Calculated properties

DFT (r2SCAN) predicts that the (101) surface of CaPd2O4 (space group I41/a) has a specific surface energy of 1.23 J/m^2. DFT (r2SCAN) gives the (102) face of SnHg₂SiP₄ (space group I4̄, #82) a specific surface energy of 0.68 J/m^2. DFT (r2SCAN) gives the (111) face of In₃Pb₂Br₇ (space group Cmc2₁, #36) a specific surface energy of 0.13 J/m^2. DFT (r2SCAN) gives the (102) face of BeCdTe₂ (space group I4̄2d, #122) a specific surface energy of 0.32 J/m^2. DFT (r2SCAN) predicts that the (101̄1) face of AlGaFe₃ (space group R3̄m, #166) has a specific surface energy of 1.80 J/m^2. DFT (r2SCAN) gives the (001) face of InLaSrO₄ (space group Pca2₁, #29) a specific surface energy of 1.02 J/m^2. DFT (r2SCAN) gives the (310) face of GaSc₃C (space group Pm3̄m, #221) a specific surface energy of 1.91 J/m^2. r2SCAN+D4 gives the (011̄5) face of Ac₂Ge₂Te (space group R3̄m, #166) a specific surface energy of 0.74 J/m^2. DFT (r2SCAN) gives the (203) face of AlZnTi₂ (space group P4/mmm, #123) a specific surface energy of 1.88 J/m^2. DFT (r2SCAN) predicts that the (113) face of Ti₄SiC₂ (space group Cmcm, #63) has a specific surface energy of 2.31 J/m^2. DFT (r2SCAN) predicts that the (001) face of Ta₃Te₂ (space group I4/mmm, #139) has a specific surface energy of 0.07 J/m^2. r2SCAN+rVV10 gives the (100) face of BeAg₂SiS₄ (space group I4̄, #82) a specific surface energy of 0.77 J/m^2.